Calculated properties

Compound  Case  Functional  Remark  log10 of the rate constant (s⁻¹) from the adsorbed state at 25 °C  log10 of the rate constant (s⁻¹) from the adsorbed state at 250 °C  log10 of the rate constant (s⁻¹) from the adsorbed state at 600 °C
Si(100)-(2×1) surface with every surface dimer terminated by one H per atom  etch step (*Si)2SiF2 + HF(g) + HF(g) → (*Si)SiF3 + *SiH + HF(g) (HF breaking the Si-Si back bond, with a second HF as the proton's relay; once the site has reacted with 1 HF), 1.18 nm² surface cell  transition-state theory on rev-vdW-DF2//r2SCAN+rVV10  r2SCAN+rVV10 missed its lab check on barriers; other bonds change too  -10.8  -1.4  3.5